Formula; Symmetry; Theory; Alloy formation enthalpy from the P-1 parent compounds HfTe3 and HfSe3 [meV per atom]
HfTe2Se; Pm; HSE06+D3(BJ); 25.74